Simulation summary

Crystal	Space group	Case	Functional	Remark	Result	experimental value
V3W2Mo3	Immm	(010) surface, 10.9 Å film	r²SCAN+SOC	-	D(E) averaged from about 0.2 eV below to about 0.2 eV above EF 0.694 states/eV per atom	-
Ge2NiY (100) surface	Cmcm	10.1-Å-thick slab	r2SCAN	-	D(E) averaged from about 0.2 eV below to about 0.2 eV above EF 0.527 states/eV per atom	-
Sc6As5Se	C2/m	(010) surface, 5.7 Å film	PBEsol	-	D(E) averaged from about 0.2 eV below to about 0.2 eV above EF 0.505 states/eV per atom	-
WPd3	-	(100) film, about 9 Å thick ({0001} on the underlying hexagonal axes), with Pt for the outermost Pd	r2SCAN	-	D(E) averaged from about 0.2 eV below to about 0.2 eV above EF 0.630 states/eV per atom	-
Mo5Ta6W (001) surface	Immm	13.5-Å-thick slab	PBEsol	-	D(E) averaged from about 0.2 eV below to about 0.2 eV above EF 0.820 states/eV per atom	-
D024 Pt3Ti (0001) surface	P63/mmc	4.5-Å-thick slab	r²SCAN+D3(BJ)-ATM+SOC	-	D(E) averaged from about 0.2 eV below to about 0.2 eV above EF 1.203 states/eV per atom	-
Ag8Ni (110) surface	I4/mmm	18.0-Å-thick slab	PBEsol	-	D(E) averaged from about 0.2 eV below to about 0.2 eV above EF 0.340 states/eV per atom	-
Pt5Ni4Cu	P4/mmm	(110) surface, 3.8 Å film	r2SCAN	-	D(E) averaged from about 0.2 eV below to about 0.2 eV above EF 0.939 states/eV per atom; spin polarization P close to the Fermi level -59.63 %; highest spin moment of any atom 1.116 Bohr magnetons	-
LaYIrGa	Amm2	(010) surface, 10.4 Å film	r²SCAN+SOC	-	D(E) averaged from about 0.2 eV below to about 0.2 eV above EF 0.805 states/eV per atom	-
Rh5Sc4Zr	P4/mmm	-	HSE06	doubtful	D(E) averaged from about 0.2 eV below to about 0.2 eV above EF 0.376 states/eV per atom	-
CoPt3	P4/mmm	-	mTASK	-	D(E) averaged from about 0.2 eV below to about 0.2 eV above EF 0.784 states/eV per atom; mean Fermi velocity ⟨vF⟩ 5.158 10⁵ m/s; spin polarization P close to the Fermi level -50.22 %; highest spin moment of any atom 2.346 Bohr magnetons	CoPt3 (Cu3Au type, Pm-3m): ordered moment 1.64 μB (for Co, atomically ordered)
Pd2PtTe6	-	slab model of the (11-20) surface, thickness ≈ 10 Å, indexed as {10-10} in the underlying hexagonal cell	r2SCAN	-	D(E) averaged from about 0.2 eV below to about 0.2 eV above EF 0.245 states/eV per atom	-
Heusler AlNi2Sc (110) surface	-	8.5-Å-thick slab	mBEEF	-	D(E) averaged from about 0.2 eV below to about 0.2 eV above EF 0.622 states/eV per atom	-
tin arsenide (SnAs)	-	slab model of the (110) surface, ≈12 Å thick, Sn → Ge substitution at the outermost Sn sites	PBEsol	doubtful	D(E) averaged from about 0.2 eV below to about 0.2 eV above EF 0.375 states/eV per atom	-
BaRh2Sn (10-10) surface	P63/mmc	7.9-Å-thick slab	BLYP	doubtful	D(E) averaged from about 0.2 eV below to about 0.2 eV above EF 0.882 states/eV per atom	-
P4Pd2Sr	I4/mmm	-	LDA	-	D(E) averaged from about 0.2 eV below to about 0.2 eV above EF 0.176 states/eV per atom	-
AgInPtSc	F-43m	-	PBEsol	-	D(E) averaged from about 0.2 eV below to about 0.2 eV above EF 0.515 states/eV per atom; mean Fermi velocity ⟨vF⟩ 5.704 10⁵ m/s; GH 35.06 GPa; isotropic Young's modulus in the Voigt–Reuss–Hill (VRH) scheme 96.55 GPa; elastic modulus C11 147.0 GPa; elastic modulus C12 122.8 GPa	-
CN5Nb4Ta2 (100) surface	C2/m	16.9-Å-thick slab	LDA	-	D(E) averaged from about 0.2 eV below to about 0.2 eV above EF 0.340 states/eV per atom	-
AsGa4N3	Cm	-	HSE06	-	D(E) averaged from about 0.2 eV below to about 0.2 eV above EF 0.039 states/eV per atom	-
ErGa (100) surface	Cmcm	4.3-Å-thick slab	PBEsol	doubtful	D(E) averaged from about 0.2 eV below to about 0.2 eV above EF 4.162 states/eV per atom; spin polarization P close to the Fermi level -84.92 %	-
BiLu2O2	-	slab model of the (101) surface, thickness: approx. 7 Å, indexing: ordered cell, substitution: Sc for outermost Lu	HSE12+SOC	-	D(E) averaged from about 0.2 eV below to about 0.2 eV above EF 0.201 states/eV per atom	-
AsLa2Pd (001) surface	Cmcm	4.4-Å-thick slab	PBEsol	-	D(E) averaged from about 0.2 eV below to about 0.2 eV above EF 1.030 states/eV per atom	-
Al4Cu2Ti3 (010) surface	C2/m	8.5-Å-thick slab	HSE06	-	D(E) averaged from about 0.2 eV below to about 0.2 eV above EF 0.454 states/eV per atom	-
Al2Ba2Zn (010) surface	Immm	6.8-Å-thick slab	HSE06	doubtful	D(E) averaged from about 0.2 eV below to about 0.2 eV above EF 0.700 states/eV per atom	-
CGa2V6 (101) surface	I4/mmm	8.8-Å-thick slab	r2SCAN	-	D(E) averaged from about 0.2 eV below to about 0.2 eV above EF 0.754 states/eV per atom	-
Ta8Ti (100) surface	I4/mmm	9.8-Å-thick slab	r²SCAN+SOC	-	D(E) averaged from about 0.2 eV below to about 0.2 eV above EF 0.887 states/eV per atom	-
AgCuGa4 (101) surface	P4/mmm	10.2-Å-thick slab	r²SCAN+rVV10	-	D(E) averaged from about 0.2 eV below to about 0.2 eV above EF 0.337 states/eV per atom	-
AgCu2Sn4	R-3m	-	SOGGA	doubtful	D(E) averaged from about 0.2 eV below to about 0.2 eV above EF 0.427 states/eV per atom	-
FeCo2B	Pnma	(010) surface, 13.0 Å film	r2SCAN	-	D(E) averaged from about 0.2 eV below to about 0.2 eV above EF 0.558 states/eV per atom; spin polarization P close to the Fermi level -43.19 %; highest spin moment of any atom 2.877 Bohr magnetons	-
NbMo3	Fm-3m	(110) surface, 6.7 Å film	r2SCAN	-	D(E) averaged from about 0.2 eV below to about 0.2 eV above EF 1.097 states/eV per atom	-
AgAu2Mg4Rh (11-20) surface	R-3m	6.8-Å-thick slab	r2SCAN	doubtful	D(E) averaged from about 0.2 eV below to about 0.2 eV above EF 0.398 states/eV per atom	-
C2Nb2Zr	Immm	-	HSE06	-	D(E) averaged from about 0.2 eV below to about 0.2 eV above EF 0.249 states/eV per atom	-